crystal & space group & theory & magnetic moment [μB/atom] \\
\hline
NaBi(BO$_3$)$_2$ & #205 & r2SCAN & 0.00 \\